{"compound": "C on O's site near the interface of amorphous Al2O3 on amorphous In3GaZn2O8", "system": "0.3 Å into the amorphous Al2O3 from interface 1", "method": "HSE06 hybrid DFT", "remark": "one site in one model; a metastable level; includes a wider rearrangement of the stack; this method missed its lab check", "(+3/+2) charge transition level above the a-In3GaZn2O8 VBM [eV]": 1.97, "(+1/0) charge transition level above the a-In3GaZn2O8 VBM [eV]": 2.23}